Simulation summary

r2SCAN on r2SCAN+rVV10 geometries predicts that a surface O atom (bonded to Si, and to Al of the adsorbate; 0.3 Å below the adsorbate-free surface's top heavy atom) beside the adsorbed product of the step O-AlMe2* + N2H4 → O-AlMe(NHNH2)* + CH4 (earlier: AlMe3 monomer binds at O-H and loses Me as CH4) on silanol-terminated SiO2 (α-cristobalite, (101) face) with 4.9 single ≡Si–OH sites per nm² (θ = 0.61 nm⁻²) (remark: the product may have lower forms) has a Bader charge on O in the ground state of -1.63 e and a Bader charge on core-ionised O, counting the hole's positive charge of -0.89 e.
r2SCAN on r2SCAN+rVV10 geometries gives a surface O atom (bonded to 3 Hf, and to W of the adsorbate; 1.4 Å below the adsorbate-free surface's top heavy atom) beside the adsorbed product of the step O-W(NtBu)2(NMe2)* + H2O → O-W(NtBu)2(OH)* + HNMe2 (earlier: W(NtBu)2(NMe2)2 binds at O-H and loses NMe2 as HNMe2) on hydroxylated m-HfO2(-111) with terminal and bridging OH coverages of 2.3 and 2.3 nm⁻² (θ = 0.76 nm⁻²) (remark: the product may have lower forms) a Bader charge on O in the ground state of -1.34 e and a Bader charge on core-ionised O, counting the hole's positive charge of -0.83 e.
r²SCAN gives a Sr-for-Zr substitution neighboring a Ti-for-Zr substitution in monoclinic ZrO2 (space group P21/c) (charge state -2) an average partial charge from Bader analysis of 2 oxygen atoms 3.2 Å away from the defect center of -1.29 e, a Q_O (Bader, single atom at r = 3.4 Å from the defect centre) of -1.31 e, a Q_O (Bader, single atom at r = 3.5 Å from the defect centre) of -1.34 e, an average partial charge from Bader analysis of 2 oxygen atoms 4.0 Å away from the defect center of -1.35 e, a Q_O (Bader, single atom at r = 4.3 Å from the defect centre) of -1.36 e and a Q_Zr (Bader, single atom at r = 4.3 Å from the defect centre) of 2.63 e.
r2SCAN on r2SCAN+rVV10 geometries predicts that a surface O atom (bonded to 5 Al; 2.2 Å below the adsorbate-free surface's top heavy atom; one of 2 alike) beside the adsorbed product of the step SiH3* → SiH2* + H* (earlier: SiH3(NiPr2) dissociates at its bond to NiPr2) on pristine (0001) facet of α-phase Al2O3 (θ = 0.73 nm⁻²) (remark: the product may have lower forms) has a Bader charge on O in the ground state of -1.70 e, a Bader charge on core-ionised O, counting the hole's positive charge of -0.99 e and an initial-state O 1s CLS range over like atoms (max − min) of 0.27 eV.
r2SCAN on r2SCAN+rVV10 geometries gives a surface O atom (bonded to Ga, and to Cl of the adsorbate; 0.3 Å above the adsorbate-free surface's top heavy atom) beside reacted Cl2 (split into Cl (on O) and Cl (on Ga)) on bare β-Ga2O3(010) (coverage 0.73 per nm²) (remark: the surface is metastable, as it has a lower form; other products may be lower) a Bader charge on O in the ground state of -0.85 e.
r2SCAN on r2SCAN+rVV10 geometries gives a surface O atom (bonded to H and Zn, and to In of the adsorbate; 0.6 Å above the adsorbate-free surface's top heavy atom) beside the adsorbed product of the step O-In(NMe2)2* + H2O → O-In(NMe2)(OH)* + HNMe2 (earlier: In(NMe2)3 monomer binds at O-H and loses NMe2 as HNMe2) on hydroxylated (0001) surface of wurtzite ZnO with 5.6 bridging OH groups per nm² (θ = 0.92 nm⁻²) (remark: the slab has an unscreened polarization field; the product may have lower forms) a Bader charge on O in the ground state of -1.30 e and a Bader charge on core-ionised O, counting the hole's positive charge of -0.81 e.
r²SCAN gives a Rh-for-Ti substitution in rutile (TiO2) (charge state -1) an average partial charge from Bader analysis of 6 oxygen atoms 2.0 Å away from the defect center of -1.07 e, an average partial charge from Bader analysis of 2 titanium atoms 2.9 Å away from the defect center of 2.33 e, an average partial charge from Bader analysis of 4 oxygen atoms 3.5 Å away from the defect center of -1.17 e, a Q_O (Bader, single atom at r = 3.6 Å from the defect centre) of -1.17 e and an average partial charge from Bader analysis of 2 titanium atoms 3.6 Å away from the defect center of 2.33 e.